Computed values

AuPt$_3$ in I4/mmm; GGA-PBEsol; computed E$_{gap}$: 0.00 eV
LaAg$_2$Al$_2$ in I4/mmm, [110] axis strained uniaxially by +2%; GGA-PBEsol (remark: without LO-TO splitting); ω$_{max}$(Γ): 345 cm-1